Computed values

Hg2Se4TeZn3 [R3m, #160], ε_biax = +1% in the (0001) plane, all other strains zero / Stillinger-Weber (force field) / lowest zone-center optical phonon frequency (negative if imaginary) 31.01 cm⁻¹
O8P2SrTa [C2/m, #12], +1% biaxial strain parallel to (001) / PBEsol / lowest zone-center optical phonon frequency (negative if imaginary) 39.03 cm⁻¹
1:2 ordered perovskite Ba3CaO9Ta2, sheared by +4.5% between the [1-100] and [11-20] axes / r²SCAN / lowest zone-center optical phonon frequency (negative if imaginary) 38.09 cm⁻¹ / mean clamped-ion dielectric constant 4.212 / static refractive index n(0) averaged over directions 2.052
Ni3Ti4 [P6/mmm, #191] / PBEsol / lowest zone-center optical phonon frequency (negative if imaginary) 156.2 cm⁻¹ / phonon-limited basal-plane resistivity at room temperature 42.12 micro-ohm cm / phonon-limited resistivity along the c axis at room temperature 28.97 micro-ohm cm / electron-phonon coupling strength λ 0.457 / electron MFP at room temperature 3.042 nm
FeTa5 [P4/mmm, #123], ε_biax = +2.4% in the (100) plane, all other strains zero / r²SCAN / lowest zone-center optical phonon frequency (negative if imaginary) 61.18 cm⁻¹
PdIn2 [I4/mcm] / BEEF-vdW / lowest zone-center optical phonon frequency (negative if imaginary) 68.78 cm⁻¹
BaSiO3 [Pm-3m], on the lattice of SrSiO3 / r²SCAN / lowest zone-center optical phonon frequency (negative if imaginary) 308.7 cm⁻¹
MgBi2HfO6 [R3], +3% shear strain between [11-20] and [0001] / SevenNet-0 (machine-learned potential) / lowest zone-center optical phonon frequency (negative if imaginary) 69.50 cm⁻¹